Compound & Space group & Case & Functional & Remark & Result \\
\hline
TaTi3C2N2 & P-6m2, no. 187 & - & PBEsol & - & c33 611.9 GPa; c44 102.9 GPa; Poisson's ratio (Voigt–Reuss–Hill average) 0.271; vL (polycrystal) 7.951 km s⁻¹; transverse acoustic velocity vT in polycrystalline form 4.457 km s⁻¹; ΘD (elastic) 687.2 K \\
LaCo2B2 & I4/mmm, no. 139 & under biaxial strain of -2% in the (001) plane & r2SCAN & - & (ρλ)_c 11.59 10⁻¹⁶ Ω m²; total energy per atom referenced to zero strain 11.06 meV atom⁻¹; mean in-plane stress σ∥ (positive = tensile) -6.636 GPa \\
half-Heusler HfPtGe & - & - & PBEsol & - & volume 18.9 Å^3/atom \\
BaCaOS & P6_3mc, no. 186 & - & HSE06 & - & volume 25.9 Å^3/atom \\
La4CSeS2 & P2/m & - & HSE06 & - & theoretical electronic band gap 0.00 eV \\
Ca3Mg2Cu2As4 & P-3m1, no. 164 & - & LAK & doubtful: it includes the strain energy of another functional's geometry & formation energy -0.93 eV atom⁻¹ \\
IrAgIn2 & Pmmm, no. 47 & - & PBEsol & - & electronic DOS in a window of about ±0.2 eV centered on the Fermi energy 0.342 states/eV per atom; ⟨vF⟩ 7.769 10⁵ m/s; shear modulus (VRH average) 29.46 GPa; Hill-averaged Young's modulus 81.93 GPa; ħω_p (directional average) 5.818 eV; product of resistivity and electron mean free path, averaged over directions 12.37 10⁻¹⁶ Ω m² \\
FeMn4 & I4/m, no. 87 & at 8 GPa & LDA & - & electronic DOS in a window of about ±0.4 eV centered on the Fermi energy 1.185 states/eV per atom; highest spin moment of any atom 1.479 μ_B \\
NbRuIr2 & P4/mmm & - & TM & - & volume 14.6 Å^3/atom \\
BaMgHg2Al2 & P-3m1, no. 164 & - & PET-MAD-S 1.6 (machine-learned potential) & - & shear modulus (VRH average) 15.96 GPa; Hill-averaged Young's modulus 43.48 GPa; c11 95.97 GPa; c12 47.54 GPa; c13 28.15 GPa; c33 80.88 GPa \\
BaErB2O6 & R-3, no. 148 & - & OFR2 & - & magnetic moment 0.40 Bohr magnetons per atom \\
Mg4PtZnGe2 & P-6m2, no. 187 & - & r2SCAN & - & formation energy -0.24 eV atom⁻¹ \\
cesium hexafluorobromate (CsBrF6) & R-3m, no. 166 & under biaxial strain of +0.75% in the (11-20) plane & r2SCAN & - & total energy per atom referenced to zero strain 0.147 meV atom⁻¹; mean in-plane stress σ∥ (positive = tensile) 0.163 GPa \\
Mn4CP & I422, no. 97 & - & MS-B86bl & - & formation energy 0.10 eV atom⁻¹ \\
In3Al3N5As & P3m1, no. 156 & - & HSE06 & doubtful: it includes the strain energy of another functional's geometry & formation energy -0.50 eV atom⁻¹ \\
YScIn2N4 & P4mm, no. 99 & under biaxial strain of +2% in the (001) plane & LDA & - & theoretical electronic band gap 0.43 eV \\
Ni3In & P63/mmc & +3% biaxial strain in the (11-20) plane & PBEsol+DMFT & - & largest paramagnetic-state d-shell local moment at long times 0.209 μ_B; maximum short-time (τ = 0) d-shell moment 1.010 μ_B; quasiparticle mass renormalisation 1.937 \\
Cd2ZnTe3 & P3m1, no. 156 & - & r2SCAN & - & softest optical mode frequency at q = 0 (negative if unstable) 27.33 cm-1 \\
Al3GaC2O2 & Fmm2 & +1.6% uniaxial strain along [010] & SCAN+rVV10 & - & volume 11.4 Å^3/atom \\
MgPd5 & Cmmm, no. 65 & at 1.5 GPa & HSE06 & - & electronic DOS in a window of about ±0.2 eV centered on the Fermi energy 0.588 states/eV per atom \\
Co2NiGa3 & P4/mmm, no. 123 & - & SevenNet-0 (machine-learned potential) & doubtful: it relaxed to a cell whose proportions differ from the given one's by over 8% & volume 12.1 Å^3/atom \\
RhCu2Zn4 & I4/mmm, no. 139 & - & PET-OMat-S (machine-learned potential) & - & softest optical mode frequency at q = 0 (negative if unstable) 54.23 cm-1 \\
beta-PbO2 & P42/mnm & +2.4% biaxial strain in the (100) plane, other dimensions held & HSE06 & - & total energy per atom referenced to zero strain 16.70 meV atom⁻¹; mean in-plane stress σ∥ (positive = tensile) 7.480 GPa \\
NbNi2Si3 & P-4m2 & - & PBEsol & - & formation energy -0.42 eV atom⁻¹ \\